Simulation summary

formula	symmetry	system	functional	remark	result
Sr2CrTaO6	P4/mcc	-	HSE	not the ground state	theoretical electronic band gap 3.01 eV
Zr2NbSi2	P4/mbm	-1.2% uniaxial strain along [110]	r²SCAN	-	density of states N(E) averaged over approximately EF ± 0.2 eV 0.386 states/eV per atom; E(ε) − E(0) 2.243 meV per atom; uniaxial stress (+ tensile, − compressive) -3.233 GPa